Calculations on Ru3HgSiGe in I4/mmm with r2SCAN meta-GGA yield a volume of 14.3 Å3/atom.
With r2SCAN meta-GGA, we obtain for LaCu2Al in P63/mmc a volume of 19.9 Å3/atom.
With r2SCAN meta-GGA, we obtain for VNi2Pd in P4/mmm a volume of 12.2 Å3/atom.
With PET-OMAD-S+D3(BJ) (machine-learned potential), we obtain for Ag2CdSiTe4 in I-42m a volume of 29.5 Å3/atom.